[r2SCAN+rVV10] rhombohedral CoPSe₃ (space group R3̄), at p = 8 GPa: ΔV/V_0 = -13.39 %